Cs2PbBr4Cl2 (space group I4/mmm, tetragonal) was studied in r²SCAN+rVV10, where its calculated least direct gap equals 0.57 eV.

Within AFQMC on cohesion (against r²SCAN+rVV10), CsRbO (space group F-43m, cubic) is found to have a correction by AFQMC to the cohesive energy of -0.10 eV per atom.

Within DFT (r2SCAN), Li2ZnTiO4 (space group C2221) is found to have a formation energy of -2.52 eV per atom.

Ba2Cu2ThSe5 (space group C2/m) was studied in r²SCAN+rVV10, where its density equals 6.50 g/cm³, its energy above competing phases equals -17 meV/atom and its cohesive energy equals 4.94 eV/atom.

LaCo8BeSi4 (space group I4/mcm, tetragonal) was studied in DFT (r2SCAN), where its net magnetic moment equals 0.59 μB per atom.

ZrFe6Sn6 (space group P6/mmm, hexagonal) was studied in r²SCAN+rVV10, where its formation energy equals -0.08 eV per atom.

(Br2)(NH3)2 (space group C2/m) was studied in r²SCAN+D4, where its volume equals 12.7 Å³ per atom.

MgGeTeO6 (space group P312, trigonal) was studied in DFT (PBE), where its formation energy equals -1.58 eV per atom.

Al(SeO3)Br·6H2O (space group R3c, rhombohedral) was studied in r²SCAN+rVV10, where its volume equals 9.6 Å³ per atom.

Within DFT (r2SCAN), ThHfO4 (space group I41/amd, tetragonal) is found to have a net magnetic moment of 0.00 μB per atom.

Within r²SCAN+U, V2OBr2 (space group Fddd, orthorhombic) is found to have a largest atomic moment of 2.16 μB, a magnetisation of 0.00 T and a lead of parallel spins over the best other order of -118 meV per magnetic atom.

LaMnSiN3 (space group Cm, monoclinic) (transition: Néel) was studied in r²SCAN linear response, mean field, where its mean-field Néel temperature by linear response equals 1119 K.

Within DFT (PBE), TlFeS2 (space group C2/m, monoclinic) is found to have a calculated least direct gap of 0.70 eV.

Within DFT (r2SCAN), CsK2BO3 (space group Pmmn) is found to have a net magnetic moment of 0.00 μB per atom.

Ba2S2O7 (space group Pm, monoclinic) was studied in r²SCANh, where its net magnetic moment equals 0.00 μB per atom.

Bi2CoMnO6 (space group R3, rhombohedral) was studied in r²SCAN+U, where its formation energy equals -1.50 eV per atom.

Within a learned potential (on structures that it relaxed and DFT didn't), Mg2PN3 (space group Cmc21, orthorhombic) (ion: Mg, by: vacancy, directions: 1) is found to have a migration barrier for Mg by vacancies along the easiest path, by a learned potential of 0.85 eV.

Within hybrid DFT (HSE06), cesium magnesium iodide (CsMgI3) (space group P63/mmc, hexagonal) is found to have a calculated band gap of 4.05 eV. In experiments on it, the band gap is 4.8 eV (CsNiCl3 type, approximate value).

Within DFT (PBE), calcite-type gallium borate is found to have a density of 4.79 g/cm³, an energy above competing phases of 3 meV/atom and a cohesive energy of 5.74 eV/atom.

CuCo4GaSe6 (space group C222, orthorhombic) was studied in DFT (r2SCAN), where its formation energy equals -0.40 eV per atom.

HfNi3H4 (space group I-42m, tetragonal) was studied in DFT (r2SCAN), where its formation energy equals -0.26 eV per atom.

Cs2Ce(PO4)2 (space group P-3m1) (compare: mixture) was studied in DFT (LDA), where its volume in LDA equals 19.32 Å³ per atom and its formation energy in LDA equals -2.859 eV per atom.

Within DFT (PBE), CsCeCuTe3 (space group Cmcm, orthorhombic) is found to have a net magnetic moment of 0.00 μB per atom.

Within DFT (PBEsol), Ti2MnRh5B2 (space group P4/mbm) is found to have a density of 9.20 g/cm³ and a states at Fermi level of 0.50 per eV per atom.